Calculated properties

crystal, space group, case, functional, heat of formation [eV atom⁻¹]
tetragonal Ca3As2, P-4m2, -, r²SCAN+rVV10, -1.16
rhombohedral Co3Ni2O8, R-3m, -, r²SCAN, -1.12
WMo, Fd-3m, -, r²SCAN, 0.00
orthorhombic Ag4KBr5, C222_1, -, r²SCAN+rVV10, -0.70
monoclinic Ti3C2, C2/m, -, r²SCAN, -0.90
monoclinic ordered AgTe0.5S1.5, Cc, -, HSEsol, -0.09
BaReN2, P4/mmm, -, r²SCAN, -0.57
tetragonal Cd2AgTlSe4, I-42m, -, r²SCAN+rVV10, -0.46
K2Ti6O12S, C2/m, -, r²SCAN+rVV10, -3.07
triclinic Lu2NbO6H, P-1, spin-unpolarized, r²SCAN, -3.11
monoclinic Ru2FeSi2, C2/m, -, PBE, -0.48
orthorhombic CuPbO2Br, Cmmm, -, r²SCANh, -0.87